| Formula | Symmetry | Method | Formation energy [eV/atom] |
|---|---|---|---|
| Cu3MoO6 | P-1 | r2SCAN | -1.23 |